First-principles data

monoclinic As₂Se₃; HSE12; calculated smallest direct gap: 2.599 eV [experiment: As2Se3 (phase not stated): smallest direct gap = 2.2 eV (single crystal, optical absorption and photoconduction)]
Na₆B₂AsP₃ (R3, rhombohedral); HSE06; calculated smallest direct gap: 2.673 eV
MgCu₂GeTe₃Se (Cm, monoclinic); r²SCAN0; calculated smallest direct gap: 1.940 eV
MgCd₃Se₃Te (P3m1, trigonal), in the MgZn₃Se₃Te lattice; HSE06; calculated smallest direct gap: 1.364 eV